## Mo2Co5Rh (space group Amm2)
DFT (r2SCAN) results
nearest neighbours (Mo–Co): 2.49 Å
nearest neighbours (Co–Rh): 2.50 Å
nearest neighbours (Co–Co): 2.51 Å

## 2H-silver indium oxide
r2SCAN + SOC results
valence spin splitting: 0.00 meV
valence spin splitting coefficient α: 0.00 eV Å
conduction spin splitting: 0.00 meV
conduction spin splitting coefficient α: 0.00 eV Å

## orthorhombic Cs2MgTe2 (space group Ibam, #72)
r2SCAN+rVV10 shifted to the HSE06 gap results
refractive index at 589 nm (along a): 2.16
refractive index at 589 nm (along b): 2.17
refractive index at 589 nm (along c): 2.22

## hexagonal Ba2PdAgSb2 (space group P-6m2, #187)
r2SCAN+rVV10 results
remark: metallic, and in good metals electrons carry most of the heat
bulk over shear modulus: 2.02
longitudinal sound speed: 3.61 km/s
transverse sound speed: 1.97 km/s
mean sound speed: 2.20 km/s
Debye temperature: 210 K
minimum lattice thermal conductivity: 0.43 W/(m K)

## orthorhombic V5Ru6Ir (space group Immm, #71)
DFT (r2SCAN) results
shear modulus: 109 GPa
Young's modulus: 289 GPa
Poisson ratio: 0.33
density: 10.8 g/cm³
hydrostatic bulk modulus: 281 GPa
universal anisotropy index: 0.29

## orthorhombic AuSn2Sb2 (space group Pbam, #55)
r2SCAN+rVV10 results
colour CIELAB (L*): 89
colour CIELAB (a*): 0.00
colour CIELAB (b*): -1
colour CIELAB (C*): 1

## tetragonal LaAcO2Te (space group I4mm, #107)
hybrid DFT (HSE06) results
theoretical least direct gap: 3.06 eV
theoretical band gap with spin-orbit coupling: 2.63 eV
theoretical least direct gap with spin-orbit coupling: 2.73 eV

## orthorhombic AlSbO3 (space group P2_12_12_1, #19)
r2SCAN+rVV10 results
volume: 15.1 Å³/atom

## CsPrW2O8 (space group C2/c)
r2SCAN shifted to the HSE06 gap results
remark: 4f levels left out
onset of direct absorption at 1 per μm: 5.35 eV
theoretical onset above band gap: 0.12 eV
onset of direct absorption at 10 per μm: 5.52 eV
direct absorption at 589 nm: 0.00 per μm
efficiency of an ideal solar cell 0.5 μm thick by direct absorption: 0.0 %

## monoclinic La2PN (space group P2/c, #13)
r2SCAN + SOC results
valence spin splitting: 0.00 meV
valence spin splitting coefficient α: 0.00 eV Å
conduction spin splitting: 0.00 meV
conduction spin splitting coefficient α: 0.00 eV Å

## triclinic C12H9BrCl3NO (space group P-1, #2)
hybrid DFT (HSE06) results
theoretical least direct gap: 4.39 eV
theoretical band gap with spin-orbit coupling: 4.38 eV

## ScHf2 (space group C2/c)
DFT (r2SCAN) results
electrons per atom (filled shells, Sc 3d): 1.8
band centre from the Fermi level (filled shells, Sc 3d): -1.22 eV
electrons per atom (filled shells, Hf 5d): 3.1
band centre from the Fermi level (filled shells, Hf 5d): -1.35 eV

## Sc2Pd9Au (space group P4/mmm)
DFT (r2SCAN) results
interband ε2 (3 eV): 15
interband ε2 (5 eV): 6.6

## rhombohedral CsEuS2 (space group R-3m, #166)
r2SCAN+rVV10 results
electrons per atom (filled shells, Cs 5p): 5.9
band centre from the Fermi level (filled shells, Cs 5p): -8.18 eV
electrons per atom (filled shells, Eu 5d): 1.8
electrons per atom (filled shells, Eu 4f): 6.4
band centre from the Fermi level (filled shells, Eu 4f): -0.99 eV
electrons per atom (filled shells, S 3p): 4.8

## hexagonal Y3CuSiS7 (space group P6_3, #173)
DFT (r2SCAN) results
gap slope with pressure: -26.8 meV/GPa
theoretical gap slope with log volume: 1.95 eV
theoretical least direct gap slope with log volume: 1.47 eV
hydrostatic bulk modulus: 72.5 GPa

## orthorhombic Mn3O2F4 (space group Pmn2_1, #31)
r2SCAN+U results
Curie temperature: 198 K
mean field temperature: 367 K
Curie Weiss temperature: 354 K
magnon bandwidth: 77 meV
spin wave stiffness: 44 meV Å²
exchange stiffness: 2.2 pJ/m